{"formula": "ilmenite-type zinc metatitanate(10-17)", "xc": "r2SCAN+rVV10", "surface energy per unit area [J/m²]": 1.1}
{"formula": "orthorhombic Fe4Ge2Lu(130)", "sg": "Pnnm", "xc": "r²SCAN", "surface energy per unit area [J/m²]": 1.8}
{"formula": "Ta2NiBe16", "sg": "R3m", "case": "(01-12) surface, no spin", "xc": "r²SCAN", "surface energy per unit area [J/m²]": 2.9}
{"formula": "ZnGaPS", "sg": "R3m", "case": "(01-18) surface", "xc": "r2SCAN+rVV10", "surface energy per unit area [J/m²]": 0.9}
{"formula": "orthorhombic Mo3Ti(013)", "sg": "Immm", "xc": "r²SCAN", "surface energy per unit area [J/m²]": 3.1}
{"formula": "monoclinic GeS3Sr(100)", "sg": "P2_1/c", "xc": "r2SCAN+rVV10", "surface energy per unit area [J/m²]": 0.4}
{"formula": "tetragonal AlBCu2Se4(103)", "sg": "I-4", "xc": "r²SCAN", "surface energy per unit area [J/m²]": 0.5}
{"formula": "BaPdO3", "sg": "Pm-3m", "case": "(111) surface", "xc": "r²SCAN", "remark": "perhaps lowered by a distortion", "surface energy per unit area [J/m²]": 0.9}
{"formula": "orthorhombic cadmium gallate (CdGa2O4)", "sg": "Pnma", "case": "(101) surface plane", "xc": "r²SCAN", "surface energy per unit area [J/m²]": 1.5}
{"formula": "tetragonal Cu3FeS4(110)", "sg": "I-42m", "xc": "r²SCAN", "surface energy per unit area [J/m²]": 0.6}
{"formula": "tetragonal ordered Ga0.5Al0.5P(112)", "sg": "P-4m2", "xc": "r2SCAN+rVV10", "surface energy per unit area [J/m²]": 1.1}
{"formula": "tetragonal AsCuGeTi(112)", "sg": "P4/nmm", "xc": "r²SCAN", "surface energy per unit area [J/m²]": 1.1}
{"formula": "Ta4Mo3Fe", "sg": "Pmmm", "case": "(010) surface", "xc": "r²SCAN", "surface energy per unit area [J/m²]": 2.9}
{"formula": "Y2Ga7", "sg": "C2/m", "case": "(40-1) surface", "xc": "r²SCAN", "surface energy per unit area [J/m²]": 0.9}
{"formula": "orthorhombic AuCaIn(210)", "sg": "Pnma", "xc": "r²SCAN", "surface energy per unit area [J/m²]": 0.7}
{"formula": "Ti3GeO8", "sg": "C222", "case": "(011) surface", "xc": "r²SCAN", "surface energy per unit area [J/m²]": 1.0}
{"formula": "trigonal FeGa3Mn4(0001)", "sg": "P-31m", "xc": "r²SCAN", "surface energy per unit area [J/m²]": 1.5}
{"formula": "orthorhombic Ga4Sc3(001)", "sg": "Immm", "xc": "PBEsol", "surface energy per unit area [J/m²]": 1.2}
{"formula": "orthorhombic GeIrTi(101)", "sg": "Pnma", "xc": "r²SCAN", "surface energy per unit area [J/m²]": 1.9}
{"formula": "hexagonal FeGeSc(30-31)", "sg": "P-62m", "xc": "r²SCAN", "surface energy per unit area [J/m²]": 1.7}
{"formula": "cubic FeSbV(331)", "sg": "F-43m", "xc": "r²SCAN", "surface energy per unit area [J/m²]": 1.6}
{"formula": "tetragonal Cu2O2Sr(100)", "sg": "I4_1/amd", "xc": "r²SCAN", "surface energy per unit area [J/m²]": 0.7}
{"formula": "D03 Fe3Ga", "sg": "Fm-3m", "case": "(331) surface", "xc": "r²SCAN", "surface energy per unit area [J/m²]": 2.0}
{"formula": "triclinic Ag13Cu27(011)", "sg": "P1", "xc": "r²SCAN", "surface energy per unit area [J/m²]": 1.3}
{"formula": "huttonite (thorium silicate)", "case": "(010) surface plane", "xc": "r²SCAN", "surface energy per unit area [J/m²]": 0.9}
{"formula": "tetragonal Ir2SrTa2(001)", "sg": "I4/mmm", "xc": "r²SCAN", "surface energy per unit area [J/m²]": 1.3}
{"formula": "orthorhombic Ni3Si5Y2(021)", "sg": "Ibam", "case": "spin polarization neglected", "xc": "r²SCAN", "surface energy per unit area [J/m²]": 1.5}
{"formula": "eta2-AlCu(31-3)", "xc": "r²SCAN", "surface energy per unit area [J/m²]": 1.4}
{"formula": "rhombohedral FeMn3Si4(11-23)", "sg": "R3", "xc": "r²SCAN", "surface energy per unit area [J/m²]": 1.9}
{"formula": "monoclinic GeRaS3(010)", "sg": "P2_1/c", "xc": "r2SCAN+rVV10", "remark": "perhaps lowered by a distortion", "surface energy per unit area [J/m²]": 0.5}
{"formula": "orthorhombic GaLa3O6(131)", "sg": "Cmc2_1", "xc": "r²SCAN", "surface energy per unit area [J/m²]": 1.1}
{"formula": "hexagonal AlLuNi(11-20)", "sg": "P-62m", "case": "spin polarization neglected", "xc": "r²SCAN", "surface energy per unit area [J/m²]": 1.6}